Computed values

Within PET-OMat-S (machine-learned potential), HfZrC in Pmn21 is found to have a GH of 93.38 GPa, a Young's modulus E in the Hill approximation of 235.5 GPa, a Voigt-Reuss-Hill Poisson ratio ν_VRH of 0.261, a polycrystalline longitudinal sound velocity of 5.577 km s⁻¹, a transverse wave speed cT in a polycrystalline solid of 3.172 km s⁻¹ and an elastic-constant Debye temperature TD of 409.9 K.
HfZrGeTiO8 in P2 was studied in MACE-MPA-0 (machine-learned potential), where its K0 equals 168 GPa.
Within DFT-r2SCAN, ordered Al0.25In0.5Ga0.25As0.75P0.25 in Cm is found to have a ΔEf of -0.45 eV per atom.
Within Stillinger-Weber (force field), ordered Cd0.5Zn0.5Se in R3m is found to have an average volume per atom of 25.1 Å³/atom.